{"compound": "monoclinic Ru2Cu4Al5In3", "space_group": "C2", "method": "GGA-PBEsol", "mean distance from the Ru site to its 10 nearest neighbours [Å]": 2.667}